Simulation summary

atomic N adsorbed on α-cristobalite SiO2(101) with 2.4 OSiMe3 and 2.4 OH per nm², coverage 0.61 per nm², reacted: CH3N (with CH3 from the surface, on Si)
functional: HSE06-D3//r²SCAN+rVV10
remark: not checked against measurements; one of several forms of this termination; other products may be lower
reactive adsorption energy E_ads vs. gas-phase adsorbate (more negative = stronger binding): -3.69 eV